DFT results

Cd2Zn3Te5 in Cm, neutral H interstitial defect, 30 atoms per supercell, pure elements as reference | BEEF-vdW (remark: doubtful: it includes the strain energy of another functional's geometry) | formation energy E_f: 2.2 eV
MnFeSi2 in P4/mmm, neutral antisite Fe on the Mn sublattice, 32 atoms per supercell, pure elements as reference | r²SCAN+rVV10 (remark: doubtful: it includes the strain energy of another functional's geometry) | formation energy E_f: -0.3 eV
CaMn2Bi2 in P-3m1, neutral Mn vacancy, 30-atom cell, from the pure elements | MACE-MPA-0 (machine-learned potential) | formation energy E_f: -0.6 eV
CdZn3S3Se in P3m1, neutral vacancy on the Zn sublattice (site 5 of 6), 48 atoms per supercell, pure elements as reference | r²SCAN+D3(BJ) (remark: doubtful: it includes the strain energy of another functional's geometry) | formation energy E_f: 4.3 eV